Compound  System  Theory  Remark  Result
otherwise H-covered Si(110)  band of the Si-H stretch of SiH bonded to Ge and two Si (one mode per cell) beside the reacting site before the step SiH2Cl2(g) → SiH2Cl* + Cl* (at two bonded surface atoms (bare Ge and bare Ge)), 1.3 nm² cell  DFT (PBEsol)  not checked against measurements; rough, from few k-points  integrated IR absorption intensity per cell, summed over both in-plane polarisations 77 km/mol
amorphous InGaZnO4 with 6.9 OH per nm²  band of the bend of OH bonded to Ga and In (the highest in wavenumber of 3 such; one mode per cell) at the reacting site before the step O-H* + O-AlMe2* → (O)2AlMe* + CH4 (earlier: AlMe3 monomer binds at O-H and loses Me as CH4), 1.2 nm² cell  rev-vdW-DF2  not checked against measurements; one small patch, and a learned potential made the glass  infrared band strength per cell for out-of-plane polarisation 3.1 km/mol
NH2/NH-terminated β-Si3N4(0001) (6.0 NH2 nm⁻², 6.0 NH nm⁻²)  band of the skeletal bend at CH bonded to two C (the 2nd highest in wavenumber of 3 such; one mode per cell) at the reacting site after the step N-H* + SiPh(OMe)3 → N-SiPh(OMe)2* + MeOH, 1.5 nm² supercell  DFT (PBEsol)  not checked against measurements; the product may have lower forms; rough, from few k-points  integrated IR absorption intensity per cell, summed over both in-plane polarisations 14 km/mol
AlN(10-10) surface with each top-layer Al capped by one NH2 and each top-layer N by one H  band of the Al-N stretch of NH2 bonded to Al (mixed with the rock of NH2 bonded to Al; motion of the slab's own bonds; 5 modes per cell) at the reacting site after the step N-H* + MoO2Cl2 → N-MoO2Cl* + HCl, 0.9 nm² supercell  rev-vdW-DF2  not checked against measurements; the product may have lower forms  infrared band strength per cell for out-of-plane polarisation 34 km/mol
(101)-oriented alpha-cristobalite SiO2 with 4.9 Q3 Si-OH surface sites per nm²  band of the O-H stretch of OH bonded to Si (one mode per cell) at the reacting site before the step O-SiMe3* + ZrCl4 → O-ZrCl3* + SiMe3Cl (earlier: SiMe3(NMe2) binds at O-H and loses NMe2 as HNMe2), 1.6 nm² supercell  DFT (PBEsol)  not checked against measurements; rough, from few k-points  integrated IR absorption intensity per cell, summed over both in-plane polarisations 250 km/mol
Ir(111) with 0.25 ML of O in fcc hollows, (2×2)  band of the symmetric C-H stretch of CH2 bonded to C and Ir (one mode per cell) at the reacting site after the step Pt(MeCp)Me3 → C9H15Pt* + H* (Pt(MeCp)Me3 dissociates at a C-H bond of the ring's methyl), 1.0 nm² supercell  r2SCAN+rVV10  not checked against measurements; the product may have lower forms  infrared band strength per cell for out-of-plane polarisation 0.9 km/mol
bare (111)-oriented Pt  band of the Ru-O stretch of O bonded to Ru (one mode per cell) at the reacting site after the step RuO4 → RuO3* + O*, 1.1 nm² supercell  rev-vdW-DF2  not checked against measurements; the product may have lower forms  infrared band strength per cell for out-of-plane polarisation 62 km/mol
hydroxylated (0001) surface of hexagonal La2O3 with 10.0 OH groups per square nanometer  band of the O-H stretch of weakly hydrogen-bonded OH bonded to Hf and two La (one mode per cell) at the reacting site before the step O-H* + O-HfCl3* → (O)2HfCl2* + HCl (earlier: HfCl4 binds at O-H and loses Cl as HCl), 1.2 nm² supercell  r2SCAN+rVV10  not checked against measurements; one of several forms of this termination  infrared band strength per cell for out-of-plane polarisation 6.3 km/mol
θ_O = 0.5 ML on W(110), threefold hollow sites, (2×1)  band of the skeletal bend at N bonded to two C and two W (mixed with the antisymmetric W-N stretch of N bonded to two C and two W; the lower in wavenumber of 2 such; one mode per cell) at the reacting site after the step SiMe3(NMe2) → SiMe3* + NMe2*, 1.1 nm² supercell  DFT (PBEsol)  not checked against measurements; the product may have lower forms  infrared band strength per cell for out-of-plane polarisation 0.0 km/mol
Mo(110), with half a layer of O in threefold hollows (2×1)  band of the rock of CH3 bonded to N (the 2nd highest in wavenumber of 4 such; one mode per cell) at the reacting site after the step SiMe3(NMe2) → SiMe3* + NMe2*, 1.1 nm² cell  r2SCAN+rVV10  not checked against measurements; the product may have lower forms  infrared band strength per cell for out-of-plane polarisation 0.5 km/mol
bare Ru(0001)  band of the rock of CH3 bonded to Ru and Si (the 2nd highest in wavenumber of 3 such; one mode per cell) at the reacting site after the step SiHMe3 → SiMe3* + H*, 1.0 nm² cell  r2SCAN+rVV10  not checked against measurements; the product may have lower forms  infrared band strength per cell for out-of-plane polarisation 0.0 km/mol
bare (111)-oriented Rh  band of the antisymmetric C-H stretch of CH3 bonded to C (the highest in wavenumber of 3 such; 2 modes per cell) at the reacting site after the step ZnEt2 → ZnEt* + Et*, 1.0 nm² supercell  rev-vdW-DF2  not checked against measurements; the product may have lower forms  infrared band strength per cell for out-of-plane polarisation 12 km/mol
zinc-blende ZnS(110), with one H2S for each top Zn, a third of them split into SH and H  band of the S-H stretch of SH bonded to Zn (mixed with the free S-H stretch of hydrogen-bonded SH2 bonded to Zn; one mode per cell), 1.2 nm² cell  rev-vdW-DF2  not checked against measurements  infrared band strength per cell for out-of-plane polarisation 0.2 km/mol
4H-SiC(0001) with each surface Si atom singly terminated by hydrogen  band of the umbrella of CH3 bonded to N (mixed with the antisymmetric deformation of CH3 bonded to N; 6 modes per cell) at the reacting site after the step Si-H* + Hf(NMe2)4 → Si-Hf(NMe2)3* + HNMe2, 1.0 nm² supercell  rev-vdW-DF2  not checked against measurements; the product may have lower forms  infrared band strength per cell for out-of-plane polarisation 0.0 km/mol
hydroxylated α-Al2O3(0001), with 15.3 bridging OH per nm²  band of the O-H stretch of OH bonded to two Al (3 modes per cell) at the reacting site after the step O-H* + (O)2MoF4* → (O)3MoF3* + HF (earlier: MoF6 binds at O-H and loses F as HF, then the grafted group loses F as HF to another O-H), 1.4 nm² cell  r2SCAN+rVV10  not checked against measurements; the product may have lower forms  infrared band strength per cell for out-of-plane polarisation 40 km/mol
(2×1)-reconstructed Si0.5Ge0.5(100) surface with each dimer atom capped by a single H  band of the bend of SiH bonded to two Ge and Si (4 modes per cell) at the reacting site before the step Si-H* + Hf(NMe2)4 → Si-Hf(NMe2)3* + HNMe2, 1.2 nm² supercell  DFT (PBEsol)  not checked against measurements; one random arrangement of the alloy  infrared band strength per cell for out-of-plane polarisation 0.4 km/mol